compound & system & functional & remark & shortest Al–Al distance [angstrom] & Al–O distance of closest approach [angstrom] & Al–Ru distance of closest approach [angstrom] & shortest O–O distance [angstrom] & O–Ru distance of closest approach [angstrom] & shortest Ru–Ru distance [angstrom] \\
\hline
Ru60Al15O25 with an amorphous structure & quenched from the melt & DFT (PBEsol) & its elements have begun to separate, so it may depend on the cell's size; a learned potential made the glass & 2.58 & 1.72 & 2.45 & 2.38 & 1.93 & 2.32 \\